First-principles data

Crystal & System & Functional & Distance from Ta to Si (the 3 nearest Si among the neighbors of Ta and of its starting site) [Å] & Stretching force constant between Ta and Si (the 3 nearest Si among the neighbors of Ta and of its starting site) [eV/Å²] & Distance from Ta to C (the 3 nearest C among the neighbors of Ta and of its starting site) [Å] & Stretching force constant between Ta and C (the 3 nearest C among the neighbors of Ta and of its starting site) [eV/Å²] & Distance from Ta to Si (the 4th nearest Si among the neighbors of Ta and of its starting site) [Å] & Stretching force constant between Ta and Si (the 4th nearest Si among the neighbors of Ta and of its starting site) [eV/Å²] \\
\hline
3C-SiC & Ta dopant on a C site (Ta$_{C}$), q = +1, with off-site relaxation of the tantalum atom & r²SCAN & 2.30 & 19.1 & 2.38 & 5.0 & 2.68 & 5.3 \\